DFT results

## Cs4Na2Li2TeSe3 (No. 42), at 3 GPa
HSE06 results
computed smallest direct gap: 3.279 eV

## NbPt2 (Immm), +1.6% biaxial strain in the (001) plane, other dimensions held
r2SCAN results
density of states within about 0.2 eV of the Fermi level: 0.568 states/eV per atom
mean Fermi velocity: 6.066 10⁵ m/s
energy relative to the unstrained cell: 15.04 meV/atom
mean in-plane stress, positive in tension: 9.027 GPa

## Al3PAs2 (No. 156)
PBEsol results
bulk modulus: 77 GPa

## SnGe3 (No. 166), +1% uniaxial strain along [11-20]
r2SCAN results
lattice constant c: 40.94 Å
density: 5.377 g/cm³
mean distance to the nearest neighbour: 2.495 Å
shortest distance from Ge to its first shell of neighbours: 2.457 Å
longest distance from Ge to its first shell of neighbours: 2.604 Å
mean transverse strain: -0.206 %

## VRu3B (No. 221)
SevenNet-0 (machine-learned potential) results
energy of formation: 0.0 eV per atom

## Ba2SrMg2As4 (No. 12)
rev-vdW-DF2 results
energy of mixing from Ba3Mg2As4 and Sr3Mg2As4 in the C2/m structure: -10.33 meV/atom

## Pb4Cd2Se5Te (P-3m1), +0.75% biaxial strain in the (0001) plane
PBEsol results
lowest optical phonon at the zone centre (negative if imaginary): 28.12 cm⁻¹

## ScPtZn2 (No. 225)
r2SCAN results
density of states within about 0.2 eV of the Fermi level: 0.329 states/eV per atom
mean Fermi velocity: 6.952 10⁵ m/s
Drude plasma energy (mean over directions): 5.367 eV
resistivity times mean free path, ρλ (mean over directions): 12.50 10⁻¹⁶ Ω m²

## Sr3InO (No. 221), -1% biaxial strain in the (001) plane
rev-vdW-DF2 results
computed band gap: 0.0 eV

## Sr2LuSbO6 (C2/m)
PBEsol results
elastic Debye temperature: 448.6 K

## Mg3HgTe4 (No. 215)
r2SCAN results
mean electronic relative permittivity: 6.303
long-wavelength refractive index (mean over directions): 2.510
birefringence (extraordinary less ordinary index): 0.000

## VFeO3 (R3c)
HSE06 results
volume: 10 Å³ per atom